{"formula": "Ga2AlP2Sb", "sg": "I-4m2", "case": "on the lattice of Ga2AlP2As", "xc": "DFT (PBEsol)", "mean nearest-neighbour (NN) spacing [angstrom]": 2.363, "average of the 4 shortest interatomic distances from the Sb site [angstrom]": 2.521}
{"formula": "Ti4CN3", "sg": "P4/mmm, tetragonal", "xc": "DFT (PBEsol)", "remark": "without LO-TO splitting", "maximum zone-center phonon frequency (no LO-TO splitting) [1/cm]": 635}
{"formula": "AlCu2Li", "sg": "Fm-3m, cubic", "xc": "DFT (r2SCAN)", "mean atomic volume [Å3/atom]": 12.4}
{"formula": "Zn2BeSe3", "sg": "I-4m2, tetragonal", "xc": "PET-OMAD-S (machine-learned potential)", "GH [GPa]": 33.38, "isotropic Young's modulus in the Voigt–Reuss–Hill (VRH) scheme [GPa]": 85.89, "second-order elastic constant C11 [GPa]": 118.7, "second-order elastic constant C12 [GPa]": 28.46, "second-order elastic constant C13 [GPa]": 52.63, "second-order elastic constant C33 [GPa]": 98.26}